Simulation summary

HSE06 predicts that LuSb₂O₄Cl (P4/mmm) has a formation energy of -2.07 eV per atom.
MACE-MPA-0 (machine-learned potential) gives Nb₄Ag (Fmmm) a formation energy of 0.03 eV per atom.
r²SCAN+rVV10 predicts that WPtNi2Ge2 (P4mm) has a formation energy of -0.09 eV per atom.
mBEEF gives Y3Ni4Zn2 (C2/m) (remark: doubtful: it includes the strain energy of another functional's geometry) a formation energy of -0.34 eV per atom.
HSE06 gives ZrCo₂P₂ (P3̄m1) (remark: doubtful: it includes the strain energy of another functional's geometry) a formation energy of -0.77 eV per atom.
optB88-vdW predicts that La₂SbSe (Fd3̄m) (remark: doubtful: it includes the strain energy of another functional's geometry) has a formation energy of -1.70 eV per atom.
r2SCAN gives ordered Fe₃Al₀.₇₅Ga₀.₂₅ (Imm2) (FM spin arrangement) (remark: doubtful: it includes the strain energy of another functional's geometry) a formation energy of -0.12 eV per atom.
HSE06 predicts that MgTiHgGa (Pmmm) (remark: doubtful: it includes the strain energy of another functional's geometry) has a formation energy of -0.22 eV per atom.
AM05 predicts that Y4CGa2 (I4/mmm) (remark: doubtful: it includes the strain energy of another functional's geometry) has a formation energy of -0.45 eV per atom.
SevenNet-l3i5 (machine-learned potential) predicts that CrPt₁₂Sn₃ (P4/mmm) has a formation energy of -0.36 eV per atom.
rMS-RPBEl gives TiTaMo4 (Cmmm) (remark: doubtful: it includes the strain energy of another functional's geometry) a formation energy of -0.17 eV per atom.
PBEsol predicts that RhCo₅Ni₄ (P3m1) has a formation energy of 0.04 eV per atom.
WC predicts that MnAl₆Ge₂ (P6̄2m) has a formation energy of -0.09 eV per atom.
LDA gives HfZnGa₂ (P4/mmm) a formation energy of -0.45 eV per atom.
PET-OMat-S (machine-learned potential) gives Au₂HfSe₃ (C2/m) a formation energy of -0.59 eV per atom.
r²SCAN+D3(BJ) gives In₂TeS₄ (C2/m) a formation energy of -0.52 eV per atom.
HSE06 gives Pd4Cu5 (Immm) a formation energy of -0.17 eV per atom.
PBEsol+D3(BJ) gives PbCa2NP (P4/mmm) a formation energy of -0.65 eV per atom.
SCAN predicts that U2Zr (P6/mmm) (remark: doubtful: it includes the strain energy of another functional's geometry) has a formation energy of 0.15 eV per atom.
r²SCAN+rVV10 predicts that Pb₂Bi₂S₅ (P3m1) (ordering with P3m1 symmetry, 21% of pairs unlike) (remark: doubtful: it includes the strain energy of another functional's geometry) has a formation energy of -0.50 eV per atom.
rev-vdW-DF2 predicts that ordered NiWS₁.₅Se₂.₅ (P3m1) has a formation energy of -0.37 eV per atom.
PET-MAD-S 1.6 (machine-learned potential) predicts that Al2SeS (P2/m) has a formation energy of -0.85 eV per atom.
r2SCAN predicts that Fe₃Pt₂Pd (Imma) (FM spin arrangement) has a formation energy of -0.27 eV per atom.
BLYP predicts that Ir6Al5Si (Cmmm) (remark: doubtful: it includes the strain energy of another functional's geometry) has a formation energy of -0.75 eV per atom.